Simulation summary

Formula, Case, Theory, Remark, Result
[1-210] symmetric tilt grain boundary with boundary plane (10-15) in hcp Os, -, r²SCAN + Landauer transport, this method missed its lab check; may not be converged, specific resistance 0.933 fΩ m²; mean electron reflection probability 58.0 %; Landauer conductance per area 0.6219 ×10¹⁵ S/m²
Ru(0001)/a-RuO2/Ru(0001) sandwich with a roughly 7 Å melt-quenched RuO2 layer between hcp Ru electrodes, "average of 3 small cells, bottom to top, close-packed directions parallel", r²SCAN + Landauer transport, this method missed its lab check on sharp joins of pure metals; a learned potential made the glass; the film has reacted with the leads, specific resistance 3.32 fΩ m²
7-atomic-layer Ti-terminated rock-salt TiN(111) interlayer between two C11b-type WSi2(110) slabs, "written from the bottom layer up, lattice-matched with 3:7:3 surface cells, strains up to 1%, close-packed rows misoriented by 19° at the lower interface and 19° at the upper", PBEsol + Landauer transport, "the same calculation in r2SCAN missed its lab check on sharp joins of pure metals; an idealized interface; sensitive to the cell, as the crystal has few channels", specific resistance 8.29 fΩ m²; mean electron reflection probability 53.5 %; Landauer conductance per area 0.06452 ×10¹⁵ S/m²
Σ77 (8-23)[11-2] symmetric tilt grain boundary in fcc Rh, -, LAK + Landauer transport, the same calculation in r2SCAN missed its lab check; a lower structure may exist, specific resistance 0.277 fΩ m²; mean electron reflection probability 39.7 %; Landauer conductance per area 1.435 ×10¹⁵ S/m²
Rh(111) (A1)/Ru2Al3(110) (Os2Al3 prototype) heterojunction, "listed bottom to top, common cell with 15:3 surface unit cells, peak strain 1.5%, successive crystals' close-packed directions rotated 25°", r²SCAN + Landauer transport, this method missed its lab check on sharp joins of pure metals; an idealized interface; it has moments that may be an artifact, specific resistance 1.93 fΩ m²; mean electron reflection probability (incident from the lower Rh) 85.6 %; mean electron reflection probability (incident from the upper Ru2Al3) 38.0 %; Landauer conductance per area 0.3201 ×10¹⁵ S/m²
Pd3Si-terminated Fe2P-type Pd2Si(0001) / 2.8 O atoms per nm² / Pd3Si2-terminated Fe2P-type Pd2Si(0001) junction, "aligned leads with parallel close-packed rows, layers given bottom to top", r²SCAN + Landauer transport, this method missed its lab check on sharp joins of pure metals; an idealized interface; may not be converged; a lower structure may exist, specific resistance 2.00 fΩ m²; mean electron reflection probability 48.8 %; Landauer conductance per area 0.2435 ×10¹⁵ S/m²
the asymmetric 48.9° grain boundary (1 -4 0)/(-10 -2 7) (Σ51) in fcc Cu, -, PBEsol + Landauer transport, the same calculation in r2SCAN missed its lab check, specific resistance 0.195 fΩ m²; mean electron reflection probability (incident from the (1 -4 0) grain) 17.6 %; mean electron reflection probability (incident from the (-10 -2 7) grain) 19.1 %; Landauer conductance per area 0.9392 ×10¹⁵ S/m²
hcp Ru(0001) / Ir2Si-terminated MnP-type IrSi(101) junction, "stack given from the bottom up, 12/3 in-plane cell matching, maximum strain 2.1%, parallel close-packed rows", PBEsol + spin-orbit coupling + Landauer transport, the same calculation in r2SCAN missed its lab check on sharp joins of pure metals; an idealized interface; may not be converged, specific resistance 5.19 fΩ m²; mean electron reflection probability (incident from the lower Ru) 92.1 %; mean electron reflection probability (incident from the upper IrSi) 40.9 %; Landauer conductance per area 0.1281 ×10¹⁵ S/m²
bcc molybdenum (110) junction with an approximately 5 Å thick melt-quenched TiN film at the interface, "ground state among 3 small samples only, first-named layer at the bottom, close-packed rows parallel across the stack", r²SCAN + Landauer transport, this method missed its lab check on sharp joins of pure metals; a learned potential made the glass; the film has reacted with the leads, specific resistance 2.26 fΩ m²; mean electron reflection probability 72.3 %; Landauer conductance per area 0.3203 ×10¹⁵ S/m²
asymmetric 38.8° grain boundary (-8 -11 10)/(16 -5 -2) (Σ95) in CsCl-type NiAl, -, r²SCAN + Landauer transport, this method missed its lab check on pure metals' clean boundaries; a form of nearly equal energy has another resistance, specific resistance 0.894 fΩ m²; mean electron reflection probability (incident from the (-8 -11 10) grain) 49.8 %; mean electron reflection probability (incident from the (16 -5 -2) grain) 46.1 %; Landauer conductance per area 0.5368 ×10¹⁵ S/m²
Σ3 (771)/(113)[1-10] asymmetric tilt grain boundary in rock-salt TiN, -, LAK + Landauer transport, the same calculation in r2SCAN missed its lab check on pure metals' clean boundaries, specific resistance 1.29 fΩ m²; mean electron reflection probability (incident from the (771) grain) 62.2 %; mean electron reflection probability (incident from the (113) grain) 61.4 %; Landauer conductance per area 0.4789 ×10¹⁵ S/m²
hcp Ti(0001) / Si-terminated fluorite CoSi2(111) junction, "listed bottom to top, common cell with 12:7 surface unit cells, peak strain 1.1%, successive crystals' close-packed directions rotated 11°", r²SCAN + Landauer transport, this method missed its lab check on sharp joins of pure metals; an idealized interface; may not be converged, specific resistance 4.28 fΩ m²; mean electron reflection probability (incident from the lower Ti) 73.8 %; mean electron reflection probability (incident from the upper CoSi2) 78.0 %; Landauer conductance per area 0.1774 ×10¹⁵ S/m²
Σ7 (41-50)[0001] symmetric tilt grain boundary in hcp Ru, -, r²SCAN + Landauer transport, this method missed its lab check, specific resistance 0.777 fΩ m²; mean electron reflection probability 52.9 %; Landauer conductance per area 0.6806 ×10¹⁵ S/m²
fcc-Cu(111)/bcc-Nb(110)/fcc-Cu(111) double interface enclosing 4 atomic planes of Nb, "bottom layer first, near-coincidence cell with 14, 10 and 14 surface unit cells, strain no more than 2.1%, twist angles between neighbouring crystals' close-packed directions θ1 = 9°, θ2 = 9°, parallel lead orientations (no twin)", r²SCAN + Landauer transport, this method missed its lab check on sharp joins of pure metals; an idealized interface, specific resistance 1.07 fΩ m²; mean electron reflection probability 54.5 %; Landauer conductance per area 0.5079 ×10¹⁵ S/m²
fcc Cu(111) / Ir2Si-terminated MnP-type IrSi(101) junction, "listed bottom to top, common cell with 10:2 surface unit cells, peak strain 2.2%, successive crystals' close-packed directions rotated 7°", PBEsol + spin-orbit coupling + Landauer transport, the same calculation in r2SCAN missed its lab check on sharp joins of pure metals; an idealized interface, specific resistance 3.35 fΩ m²; mean electron reflection probability (incident from the lower Cu) 83.7 %; mean electron reflection probability (incident from the upper IrSi) 38.2 %; Landauer conductance per area 0.1818 ×10¹⁵ S/m²
C54 TiSi2(001) / C11b WSi2(110) junction, "listed from the bottom up, strained by up to 2.7%, close-packed rows parallel, with a the shortest axis and c the longest", LAK + Landauer transport, "the same calculation in r2SCAN missed its lab check on sharp joins of pure metals; an idealized interface; sensitive to the cell, as the crystal has few channels", specific resistance 9.00 fΩ m²; mean electron reflection probability (incident from the lower TiSi2) 87.0 %; mean electron reflection probability (incident from the upper WSi2) 43.5 %; Landauer conductance per area 0.07250 ×10¹⁵ S/m²
(013) twin grain boundary in MnP-structured NiSi, -, PBEsol + Landauer transport, the same calculation in r2SCAN missed its lab check on pure metals' clean boundaries, specific resistance 1.20 fΩ m²; mean electron reflection probability 38.9 %; Landauer conductance per area 0.3239 ×10¹⁵ S/m²
hcp Ru(0001) / 4 atomic planes of CsCl-type NiAl(110) / hcp Ru(0001) junction, "listed bottom to top, 13:7:13 surface-cell match, strain ≤ 1.5%, close-packed rows parallel", r²SCAN + Landauer transport, this method missed its lab check on sharp joins of pure metals; an idealized interface, specific resistance 2.21 fΩ m²; mean electron reflection probability 78.9 %; Landauer conductance per area 0.3564 ×10¹⁵ S/m²
asymmetric 43.1° grain boundary (3 -15 5)/(13 -9 3) (Σ37) in fcc Ir, -, r²SCAN + Landauer transport, this method missed its lab check; a form of nearly equal energy has another resistance, specific resistance 0.693 fΩ m²; mean electron reflection probability (incident from the (3 -15 5) grain) 58.8 %; mean electron reflection probability (incident from the (13 -9 3) grain) 58.3 %; Landauer conductance per area 0.8446 ×10¹⁵ S/m²
hcp Ru(0001) / 7 atomic planes of bcc Ta(110) / hcp Ru(0001) junction, "written from the bottom layer up, lattice-matched with 11:9:11 surface cells, strains up to 0.1%, close-packed rows misoriented by 5° at the lower interface and 5° at the upper", r²SCAN + Landauer transport, this method missed its lab check on sharp joins of pure metals; an idealized interface, specific resistance 1.28 fΩ m²; mean electron reflection probability 68.5 %; Landauer conductance per area 0.5328 ×10¹⁵ S/m²
Σ19 (331)[1-10] symmetric tilt grain boundary in rock-salt TiC, -, LAK + Landauer transport, the same calculation in r2SCAN missed its lab check on pure metals' clean boundaries, specific resistance 17.5 fΩ m²; mean electron reflection probability 85.2 %; Landauer conductance per area 0.04865 ×10¹⁵ S/m²
the asymmetric 67° grain boundary (1 -2 0)/(-1 -4 2) in MnP-type RhSi, -, r²SCAN + Landauer transport, this method missed its lab check on pure metals' clean boundaries, specific resistance 4.78 fΩ m²; mean electron reflection probability (incident from the (1 -2 0) grain) 62.8 %; mean electron reflection probability (incident from the (-1 -4 2) grain) 63.9 %; Landauer conductance per area 0.1325 ×10¹⁵ S/m²
"PtSi(010)/O/PtSi(010) sandwich (MnP-type PtSi, 3 O atoms per nm²)", "layers listed bottom to top, close-packed directions aligned", PBEsol + Landauer transport, the same calculation in r2SCAN missed its lab check on sharp joins of pure metals; an idealized interface; a lower structure may exist, specific resistance 2.33 fΩ m²; mean electron reflection probability 50.1 %; Landauer conductance per area 0.2153 ×10¹⁵ S/m²
fcc Cu(111) / Si-terminated fluorite CoSi2(111) junction, "stack given from the bottom up, 9/4 in-plane cell matching, maximum strain 0.5%, parallel close-packed rows", PBEsol + Landauer transport, the same calculation in r2SCAN missed its lab check on sharp joins of pure metals; an idealized interface, specific resistance 1.65 fΩ m²; mean electron reflection probability (incident from the lower Cu) 66.8 %; mean electron reflection probability (incident from the upper CoSi2) 55.2 %; Landauer conductance per area 0.3691 ×10¹⁵ S/m²
metal-to-metal interface of bcc W(110) with an interfacial B dose of 12.3 × 10¹⁴ at/cm², "layers listed bottom to top, close-packed directions aligned", PBEsol + spin-orbit coupling + Landauer transport, the same calculation in r2SCAN missed its lab check on sharp joins of pure metals; an idealized interface, specific resistance 1.35 fΩ m²; mean electron reflection probability 50.2 %; Landauer conductance per area 0.3720 ×10¹⁵ S/m²
Σ11 (332)/[1-10] symmetrical tilt grain boundary in fcc aluminum, -, LAK + Landauer transport, the same calculation in r2SCAN missed its lab check, specific resistance 0.380 fΩ m²; mean electron reflection probability 34.1 %; Landauer conductance per area 0.8971 ×10¹⁵ S/m²
asymmetric 35.4° grain boundary (1 -4 1)/(-11 -4 5) (Σ27) in bcc Ta, -, LAK + Landauer transport, the same calculation in r2SCAN missed its lab check, specific resistance 0.959 fΩ m²; mean electron reflection probability (incident from the (1 -4 1) grain) 61.6 %; mean electron reflection probability (incident from the (-11 -4 5) grain) 61.2 %; Landauer conductance per area 0.6404 ×10¹⁵ S/m²
Σ13 (31-40)[0001] symmetric tilt grain boundary in hcp Hf, -, PBEsol + spin-orbit coupling + Landauer transport, the same calculation in r2SCAN missed its lab check; may depend on the cell's size, specific resistance 3.36 fΩ m²; mean electron reflection probability 62.9 %; Landauer conductance per area 0.1869 ×10¹⁵ S/m²
Al-terminated θ-CuAl2(110) / L12 Al3Sc(111) junction, "stack given from the bottom up, 4/3 in-plane cell matching, maximum strain 2.1%, parallel close-packed rows", LAK + Landauer transport, the same calculation in r2SCAN missed its lab check on sharp joins of pure metals; an idealized interface, specific resistance 1.84 fΩ m²; mean electron reflection probability (incident from the lower CuAl2) 65.8 %; mean electron reflection probability (incident from the upper Al3Sc) 45.1 %; Landauer conductance per area 0.3021 ×10¹⁵ S/m²
bcc Mo(110) / 14.2 O atoms per nm² / bcc W(110) junction, "bottom → top, ε_max = 0.3%, close-packed rows ∥", LAK + Landauer transport, the same calculation in r2SCAN missed its lab check on sharp joins of pure metals; an idealized interface, specific resistance 5.29 fΩ m²; mean electron reflection probability (incident from the lower Mo) 86.1 %; mean electron reflection probability (incident from the upper W) 77.9 %; Landauer conductance per area 0.1550 ×10¹⁵ S/m²
fcc Cu(111) / Sc-terminated CrB-type ScSi(010) junction, "listed bottom to top, common cell with 16:6 surface unit cells, peak strain 0.9%, successive crystals' close-packed directions rotated 5°", PBEsol + Landauer transport, the same calculation in r2SCAN missed its lab check on sharp joins of pure metals; an idealized interface, specific resistance 2.88 fΩ m²; mean electron reflection probability (incident from the lower Cu) 81.6 %; mean electron reflection probability (incident from the upper ScSi) 37.0 %; Landauer conductance per area 0.2056 ×10¹⁵ S/m²
(10-13)[1-210] symmetric tilt grain boundary in AlB2-type TiB2, -, r²SCAN + Landauer transport, this method missed its lab check on pure metals' clean boundaries, specific resistance 4.20 fΩ m²; mean electron reflection probability 56.3 %; Landauer conductance per area 0.1339 ×10¹⁵ S/m²